B2GaSTi4 (space group P-6m2) | PBEsol | elastic modulus C33 232.0 GPa | elastic modulus C44 108.2 GPa | Poisson's ratio from the Hill-averaged bulk and shear moduli 0.235 | longitudinal sound speed in the polycrystalline material 7.326 km s⁻¹ | polycrystalline transverse sound velocity 4.313 km s⁻¹ | Θ_D (elastic) 595.7 K
IrNiSi2Zr (space group I-4m2) | PBEsol | elastic modulus C33 355.7 GPa | elastic modulus C44 93.26 GPa | Poisson's ratio from the Hill-averaged bulk and shear moduli 0.298 | longitudinal sound speed in the polycrystalline material 6.008 km s⁻¹ | polycrystalline transverse sound velocity 3.222 km s⁻¹ | Θ_D (elastic) 441.0 K
B4W (space group P63/mmc) | r2SCAN | elastic modulus C33 1006 GPa | elastic modulus C44 183.5 GPa | Poisson's ratio from the Hill-averaged bulk and shear moduli 0.200 | longitudinal sound speed in the polycrystalline material 8.189 km s⁻¹ | polycrystalline transverse sound velocity 5.016 km s⁻¹ | Θ_D (elastic) 815.1 K
GeSnSr4 (space group R-3m) | LDA | elastic modulus C33 50.15 GPa | elastic modulus C44 20.90 GPa | Poisson's ratio from the Hill-averaged bulk and shear moduli 0.262 | longitudinal sound speed in the polycrystalline material 3.660 km s⁻¹ | polycrystalline transverse sound velocity 2.078 km s⁻¹ | Θ_D (elastic) 205.8 K
BaCdOTe (space group P63mc) | PBEsol | elastic modulus C33 54.01 GPa | elastic modulus C44 19.39 GPa | Poisson's ratio from the Hill-averaged bulk and shear moduli 0.310 | longitudinal sound speed in the polycrystalline material 3.401 km s⁻¹ | polycrystalline transverse sound velocity 1.785 km s⁻¹ | Θ_D (elastic) 197.2 K
AuC2Nb4S (space group P-6m2) | PBEsol | elastic modulus C33 326.9 GPa | elastic modulus C44 110.2 GPa | Poisson's ratio from the Hill-averaged bulk and shear moduli 0.297 | longitudinal sound speed in the polycrystalline material 6.174 km s⁻¹ | polycrystalline transverse sound velocity 3.317 km s⁻¹ | Θ_D (elastic) 457.6 K
YScSn (space group P4/nmm) | HSEsol | elastic modulus C33 173.5 GPa | elastic modulus C44 44.41 GPa | Poisson's ratio from the Hill-averaged bulk and shear moduli 0.222 | longitudinal sound speed in the polycrystalline material 5.069 km s⁻¹ | polycrystalline transverse sound velocity 3.031 km s⁻¹ | Θ_D (elastic) 338.3 K
Ta5Mo2 (space group I4/mmm) | PBEsol | elastic modulus C33 319.5 GPa | elastic modulus C44 58.37 GPa | Poisson's ratio from the Hill-averaged bulk and shear moduli 0.365 | longitudinal sound speed in the polycrystalline material 4.527 km s⁻¹ | polycrystalline transverse sound velocity 2.088 km s⁻¹ | Θ_D (elastic) 273.0 K
GeMoSi3W (space group P4/mmm) | PBEsol | elastic modulus C33 488.3 GPa | elastic modulus C44 195.8 GPa | Poisson's ratio from the Hill-averaged bulk and shear moduli 0.170 | longitudinal sound speed in the polycrystalline material 7.196 km s⁻¹ | polycrystalline transverse sound velocity 4.536 km s⁻¹ | Θ_D (elastic) 621.2 K
AgLiPd6Pt4 (space group I4/mmm) | PBEsol | elastic modulus C33 227.0 GPa | elastic modulus C44 82.81 GPa | Poisson's ratio from the Hill-averaged bulk and shear moduli 0.351 | longitudinal sound speed in the polycrystalline material 4.325 km s⁻¹ | polycrystalline transverse sound velocity 2.075 km s⁻¹ | Θ_D (elastic) 283.6 K
Mn2PdTi3 (space group P4/mmm) | PBEsol | elastic modulus C33 315.6 GPa | elastic modulus C44 35.34 GPa | Poisson's ratio from the Hill-averaged bulk and shear moduli 0.353 | longitudinal sound speed in the polycrystalline material 6.088 km s⁻¹ | polycrystalline transverse sound velocity 2.901 km s⁻¹ | Θ_D (elastic) 408.1 K
AgCl6NaPt (space group P312) | PBEsol | elastic modulus C33 21.78 GPa | elastic modulus C44 3.83 GPa | Poisson's ratio from the Hill-averaged bulk and shear moduli 0.385 | longitudinal sound speed in the polycrystalline material 2.538 km s⁻¹ | polycrystalline transverse sound velocity 1.096 km s⁻¹ | Θ_D (elastic) 126.3 K
Rh2RuTi3 (space group P4/mmm) | PBEsol | elastic modulus C33 302.4 GPa | elastic modulus C44 73.93 GPa | Poisson's ratio from the Hill-averaged bulk and shear moduli 0.376 | longitudinal sound speed in the polycrystalline material 5.823 km s⁻¹ | polycrystalline transverse sound velocity 2.593 km s⁻¹ | Θ_D (elastic) 358.5 K
C2Hf3In2Zr (space group P3m1) | PBEsol | elastic modulus C33 252.0 GPa | elastic modulus C44 87.11 GPa | Poisson's ratio from the Hill-averaged bulk and shear moduli 0.214 | longitudinal sound speed in the polycrystalline material 5.031 km s⁻¹ | polycrystalline transverse sound velocity 3.035 km s⁻¹ | Θ_D (elastic) 385.6 K
B6GaHf2 (space group P6/mmm) | HSE06 | elastic modulus C33 239.4 GPa | elastic modulus C44 157.9 GPa | Poisson's ratio from the Hill-averaged bulk and shear moduli 0.208 | longitudinal sound speed in the polycrystalline material 6.475 km s⁻¹ | polycrystalline transverse sound velocity 3.930 km s⁻¹ | Θ_D (elastic) 605.9 K
Ag2NiSn2 (space group P-6m2) | PBEsol | elastic modulus C33 179.6 GPa | elastic modulus C44 34.92 GPa | Poisson's ratio from the Hill-averaged bulk and shear moduli 0.332 | longitudinal sound speed in the polycrystalline material 4.114 km s⁻¹ | polycrystalline transverse sound velocity 2.064 km s⁻¹ | Θ_D (elastic) 260.1 K
Nb4WCr (space group P4/mmm) | PBEsol | elastic modulus C33 306.0 GPa | elastic modulus C44 19.42 GPa | Poisson's ratio from the Hill-averaged bulk and shear moduli 0.412 | longitudinal sound speed in the polycrystalline material 5.029 km s⁻¹ | polycrystalline transverse sound velocity 1.949 km s⁻¹ | Θ_D (elastic) 260.3 K
AgAlNiZr (space group P-3m1) | HSE06 | elastic modulus C33 227.2 GPa | elastic modulus C44 59.96 GPa | Poisson's ratio from the Hill-averaged bulk and shear moduli 0.295 | longitudinal sound speed in the polycrystalline material 5.509 km s⁻¹ | polycrystalline transverse sound velocity 2.973 km s⁻¹ | Θ_D (elastic) 388.0 K
Lu2MoO6 (space group I-42m) | PBEsol | elastic modulus C33 229.5 GPa | elastic modulus C44 38.60 GPa | Poisson's ratio from the Hill-averaged bulk and shear moduli 0.353 | longitudinal sound speed in the polycrystalline material 5.199 km s⁻¹ | polycrystalline transverse sound velocity 2.477 km s⁻¹ | Θ_D (elastic) 349.8 K
GaPbV4 (space group P4/mmm) | HSE06 | elastic modulus C33 247.2 GPa | elastic modulus C44 105.0 GPa | Poisson's ratio from the Hill-averaged bulk and shear moduli 0.271 | longitudinal sound speed in the polycrystalline material 5.599 km s⁻¹ | polycrystalline transverse sound velocity 3.136 km s⁻¹ | Θ_D (elastic) 422.0 K
MoP4Ta2W (space group P-6m2) | PBEsol | elastic modulus C33 470.0 GPa | elastic modulus C44 206.6 GPa | Poisson's ratio from the Hill-averaged bulk and shear moduli 0.250 | longitudinal sound speed in the polycrystalline material 6.209 km s⁻¹ | polycrystalline transverse sound velocity 3.586 km s⁻¹ | Θ_D (elastic) 482.7 K
BaPtZn2Si (space group I4mm) | HSE06 | elastic modulus C33 115.4 GPa | elastic modulus C44 35.89 GPa | Poisson's ratio from the Hill-averaged bulk and shear moduli 0.322 | longitudinal sound speed in the polycrystalline material 3.766 km s⁻¹ | polycrystalline transverse sound velocity 1.931 km s⁻¹ | Θ_D (elastic) 233.8 K
NaKPdC2 (space group P3m1) | PBEsol | elastic modulus C33 314.9 GPa | elastic modulus C44 6.11 GPa | Poisson's ratio from the Hill-averaged bulk and shear moduli 0.325
InOSe2Y (space group P4/nmm) | PBEsol | elastic modulus C33 114.0 GPa | elastic modulus C44 21.23 GPa | Poisson's ratio from the Hill-averaged bulk and shear moduli 0.312 | longitudinal sound speed in the polycrystalline material 4.478 km s⁻¹ | polycrystalline transverse sound velocity 2.342 km s⁻¹ | Θ_D (elastic) 284.0 K